(211) Ru1 Ta4 surface in No. 87 by r2SCAN -> E_vac − EF 3.74 eV
Nb2NiSi2 in Immm, (110) surface, no spin by r2SCAN -> E_vac − EF 4.68 eV
(110) Ag2 Mg1 surface in No. 63 by r2SCAN -> E_vac − EF 3.73 eV
(211) B6 K1 surface in No. 221 by r2SCAN -> E_vac − EF 3.89 eV